DFT results

compound, space group, method, result
VSCl, C2/m, r2SCAN+rVV10, bulk elastic modulus 35 GPa
LuMnAl2, Cmcm, DFT (r2SCAN), formation energy per atom -0.39 eV/atom